{"formula": "PtCo2Fe", "case": "(100) surface slab, approximately 7 Å thick, with Mn on the outermost Fe sites", "xc": "HISS", "magnetic moment per atom [μ_B/atom]": 2.08}